First-principles data

Formula; Symmetry; Theory; Result; experimental value
RhPt2; I4/mmm; DFT-r2SCAN; "absolute value of the spin moment μS at the Rh site (SOC included) 1.02 μ_B; absolute value of the spin moment μS at the Pt site (SOC included) 0.38 μ_B; total spin magnetic moment with spin-orbit coupling 1.72 μB per formula unit"; -
Zn2Sc6ON; Fm-3m, #225; DFT-r2SCAN; "Vzz at the Sc nucleus -4.30 ×10²¹ V/m²; quadrupole asymmetry parameter for scandium 0.00; Sc quadrupolar coupling magnitude 22.9 MHz; frequency of the uppermost Sc NQR line 4.90 MHz; Vzz at the Zn nucleus 0.00 ×10²¹ V/m²; Vzz at the O nucleus 0.00 ×10²¹ V/m²"; -
Zn4ZrSc5; P4/mmm, #123; DFT-r2SCAN; atomic volume 19.6 Å³ per atom; -
C18H13ClN2O2; P-1, #2; r²SCAN+rVV10; "average Bader charge of C 0.18 e; average Bader charge of H 0.21 e; average Bader charge of O -1.21 e; average Bader charge of N -1.34 e; average Bader charge of Cl -0.76 e"; -
fcc Kr; Fm-3m, #225; r²SCAN+rVV10 shifted to the HSE06 gap; "static refractive index n(0) 1.44; ε∞ 2.08; refractive index n (λ = 589 nm) 1.45; V-number 75; threshold energy for direct absorption of 1 per micrometer 8.69 eV; computed energy difference ΔE (absorption onset minus band gap) 0.00 eV"; refractive index = 1.367 (solid, at 589 nm, 67 K), electronic permittivity = 1.8 (solid)
InRbS2; I4/mcm, #140; DFT-HSE06; computed energy band gap 3.28 eV; -
Rb2O3H; Fmmm, #69; DFT-r2SCAN; E_form -1.14 eV per atom; -
NdAuSn; P63mc; DFT-r2SCAN; "color coordinate L* 81; CIE 1976 a* coordinate -3; CIELAB b* 9; C* (CIELAB color) 9"; -